## TiBr4* dissociation to TiBr3* + Br* over Ti-precovered (17.6 nm⁻²), Si-terminated C54-TiSi2(111), 1.36 nm² cell
harmonic transition-state theory on r²SCAN+rVV10//rev-vdW-DF2 results
remark: the same calculation in rev-vdW-DF2 missed its lab check on clean surfaces' barriers; the program warned about an electronic state; it may split as it lands; may include the slab's own magnetism; may be too fast, as any rise to the separated fragments isn't counted
log10(k_1/s⁻¹), forward step, T = 200 °C: 10.9
log10(k_1/s⁻¹), forward step, T = 300 °C: 11.2
log10(k_1/s⁻¹), forward step, T = 400 °C: 11.4

## gaseous NO2, name: nitrogen dioxide
B2GP-PLYP-D3(BJ)//ωB97X-D3(BJ) results
adiabatic EA: 2.13 eV